Calculated properties

| compound | symmetry | system | theory | remark | result |
|---|---|---|---|---|---|
| Ti3Rh2Pd | P4/mmm | (101) surface, 11.2 Å film | HSE06 | - | work function φ 3.79 eV |
| monoclinic In3GaAl2N6 | #5 | - | PET-OMat-S+D3(BJ) (machine-learned potential) | - | Debye temperature from elastic wave velocities 519.0 K |
| Zr4ZnCdO | P-1 | - | r²SCAN+D3(BJ)-ATM | doubtful: it includes the strain energy of another functional's geometry | E_form -0.95 eV atom⁻¹ |
| orthorhombic Sn2GeSi | #24 | - | r2SCAN | - | unit-cell parameter a 6.058 Å; unit-cell parameter b 6.061 Å; lattice constant c 12.09 Å |
| tetragonal Pt3Ag5 | #123 | - | r2SCAN | - | electronic DOS in a window of about ±0.4 eV centered on the Fermi energy 0.695 states/eV per atom |
| tetragonal YbGa2Al2 | #139 | (100) face, 6.2 Å film | PBEsol | - | theoretical bandgap 0.00 eV |
| monoclinic Ga7As5Sb2 | #8 | V_Sb⁰ (site 2 of 2), 42-atom cell, from the pure elements | r²SCAN+rVV10 | doubtful: it includes the strain energy of another functional's geometry | ΔE_f 2.68 eV |
| rhombohedral LaYP2 | #166 | Se_P, 25% Se | r²SCAN-L | - | electronic DOS in a window of about ±0.4 eV centered on the Fermi energy 0.264 states/eV per atom |